Computed values

With r2SCAN molecular dynamics, we obtain for the recoil ejection of Cl from the surface of initially clean Ge(100)-p(2×2) (asymmetric dimers) with 12.5 Cl/nm² added (single recoil event of 4.793 eV, outermost Cl knocked outward at 0° to the surface normal, 1 Cl-Ge bond to the substrate, 1.28 nm² supercell at 0 K) a height of the Cl atom above its initial position at 10.25 fs of 0.51 angstrom, a height of the Cl atom above its initial position at 22.34 fs of 1.04 angstrom, a height of the Cl atom above its initial position at 36.59 fs of 1.56 angstrom, a height of the Cl atom above its initial position at 53.71 fs of 2.06 angstrom, a height of the Cl atom above its initial position at 73.73 fs of 2.54 angstrom and a height of the Cl atom above its initial position at 100.05 fs of 3.08 angstrom.